Computed values

We ran r²SCAN with HSE06 band edges on HfSi₂ on InGaP₂(001) (remark: this method failed a lab check: a barrier's change between two contacts on one III–V crystal; this method failed a lab check: a barrier's change between two nitrides or other such compounds on Si or Ge) and found that its barrier height Φ_Bn is 0.88 eV and its barrier height Φ_Bp is 0.86 eV. We ran r²SCAN+rVV10 on CsF(100) [Fm-3m] on a MgGeP₂(001) [I-42d] substrate and found that its work of separation per unit area is 0.75 J m-2, its minimum interfacial distance is 1.91 Å and its interfacial dipole shift is -3.11 eV. We ran HSE06 on the ZnSnAs₂(110) [I-42d]/ZnGeAs₂(110) [I-42d] heterointerface (remark: not checked against measurements) and found that its VBO (film − the substrate) is 0.02 eV and its CBO (film − the substrate) is -0.37 eV. We ran r²SCAN with HSE06 band edges on LaPd₃ on InAlAs₂(110) (remark: this method failed its lab check) and found that its barrier height Φ_Bn is 0.69 eV and its barrier height Φ_Bp is 0.67 eV.